triclinic LuGaB2O5N [P1] (far pair) was studied in BEEF-vdW, where its total spin moment per cell equals 2 Bohr magnetons and its highest spin magnetic moment among all atomic sites equals 0.566 Bohr magnetons. hexagonal BaPtZn [P6_3/mmc] was studied in r²SCAN, where its unit-cell parameter a equals 4.433 Å and its lattice parameter c equals 18.38 Å. Within PBEsol, monoclinic Li3Ag6Au2 [C2/m] is found to have a DOS near E_F (about ±0.4 eV) of 0.265 states/eV per atom and an energy of mixing ΔE_mix (reference states: Li3Au8 and Li3Ag8, both in space group C2/m) of -22.73 meV per atom. Within r2SCAN+rVV10, neutral V_{Na} in post-perovskite NaZnF3 [Cmcm] (30-atom cell) is found to have a theoretical ε(lowest unoccupied) − ε(highest occupied) of 0.000 eV.